First-principles data

- V3SbS6 (space group Cm): HSE theoretical least direct gap 0.85 eV
- LaCu5PO (space group I4/mmm): r2SCAN+rVV10 highest plasma frequency of any direction 4.91 eV, difference between the highest and the lowest plasma frequency 4.40 eV
- KAuI2 (space group I4/mcm): r2SCAN+rVV10 density 5.37 g/cm³, cohesive energy 2.73 eV/atom
- Mn2Sr2OSe2F2 (space group I4/mmm): r2SCAN, averaged at 300 K mean hole mass 1.90 mₑ
- NbO2(OCN) (space group P21): rev-vdW-DF2 volume 15.0 Å³ per atom
- HgTaS2 (space group Pbcm): r2SCAN+rVV10 formation energy -0.92 eV per atom
- Ti12Hg7Sr5O36 (space group Immm): r²SCAN theoretical Kane energy of the transition across the least direct gap 0.00 eV
- Na3HS (space group Cmcm): rev-vdW-DF2 density 1.75 g/cm³